{"formula": "WC", "sg": "P-6m2", "case": "Hf on W's site", "xc": "RPBE on r2SCAN geometries", "remark": "not checked against measurements; may not be converged with the cell's size", "dissolution energy of Hf with elemental bulk Hf and W as reference states [eV]": 0.81}
{"formula": "Ir interstitial in a-GeSe", "case": "q = +2, E_F = E_g/2 above the VBM, average of the lowest-energy sites of all cells", "xc": "r2SCAN", "remark": "not checked against measurements; a learned potential made the glass; charge or spin leaves the guest in some cells", "formation energy in the Ir-rich limit (bulk Ir reference) [eV]": -0.23, "solution energy relative to an isolated Ir atom [eV]": -7.33}
{"formula": "an extra W atom in amorphous In2O3", "case": "charge +6, Fermi level at mid-gap, mean over cells' lowest sites", "xc": "DD-PBE0 on r2SCAN geometries", "remark": "not checked against measurements; a learned potential made the glass", "solution energy relative to an isolated W atom [eV]": -16.87}
{"formula": "Mo3Al", "sg": "Pm-3n", "case": "Mo-site Y (YMo)", "xc": "PBEsol on r2SCAN geometries", "remark": "not checked against measurements", "dissolution energy of Y with elemental bulk Y and Mo as reference states [eV]": 1.98}
{"formula": "niobium disilicide (NbSi2)", "sg": "P6_222", "case": "Nb-site Ca (CaNb)", "xc": "RPBE on r2SCAN geometries", "remark": "not checked against measurements", "dissolution energy of Ca with elemental bulk Ca and Nb as reference states [eV]": 3.14}
{"formula": "an extra Mo atom in amorphous Sc2O3", "case": "charge +5, Fermi level at mid-gap, mean over cells' lowest sites", "xc": "r2SCAN+rVV10 on r2SCAN geometries", "remark": "not checked against measurements; a learned potential made the glass", "formation energy in the Mo-rich limit (bulk Mo reference) [eV]": -0.55, "solution energy relative to an isolated Mo atom [eV]": -6.54}
{"formula": "amorphous TiSi2O6", "case": "one HCl molecule, at one cell's lowest site, centred 2.96 Å from the nearest atom of the undisturbed glass, closest contact H to O 2.02 Å", "xc": "r2SCAN on r2SCAN+rVV10 geometries", "remark": "not checked against measurements; a learned potential made the glass; for the intact gas, which may also react with the glass", "E(host + dissolved gas) − E(host) − E(free gas) [eV]": -0.20}
{"formula": "Ti3SiC2", "sg": "P63/mmc", "case": "La on Si's site", "xc": "PBEsol on r2SCAN geometries", "remark": "not checked against measurements", "dissolution energy of La with elemental bulk La and Si as reference states [eV]": 2.87}
{"formula": "titanium disilicide (TiSi2)", "sg": "Cmcm", "case": "Si-site Nb (NbSi), most stable of the symmetry-inequivalent sites, chemical-potential limits from the pure elements or the onset of spontaneous vacancies, other compounds neglected", "xc": "r2SCAN", "remark": "not checked against measurements", "heat of solution of bulk niobium at the Ti-rich limit [eV]": 0.24, "heat of solution of bulk niobium at the Si-rich limit [eV]": 0.95}
{"formula": "amorphous LaAlO3 network", "case": "one Ar atom, most stable location in one simulation box, center-to-nearest-atom distance in undisturbed glass: 2.37 Å, shortest contact: Ar···O 2.74 Å", "xc": "PBE0-D3(BJ) on r2SCAN+rVV10 geometries", "remark": "not checked against measurements; a learned potential made the glass", "E(host + dissolved gas) − E(host) − E(free gas) [eV]": 0.53}
{"formula": "niobium trialuminide (NbAl3)", "sg": "I4/mmm", "case": "V_Nb–B complex, B adjacent to 4 Al and 1 Nb, including the cost of creating the vacancy, alpha-rhombohedral boron as B source, elemental reservoir for the removed Nb", "xc": "PBEsol on rescaled r2SCAN geometries", "remark": "not checked against measurements; a site further from the vacancy may bind it more", "energy of solution ΔE_sol (ZPE not included) [eV]": 4.32}
{"formula": "Ta4N3", "sg": "I4/mmm", "case": "Ta-site Ga (GaTa), ordered-vacancy NaCl-type structure, most stable of the symmetry-inequivalent sites", "xc": "optB86b-vdW on r2SCAN geometries", "remark": "not checked against measurements", "dissolution energy of Ga with elemental bulk Ga and Ta as reference states [eV]": 2.31}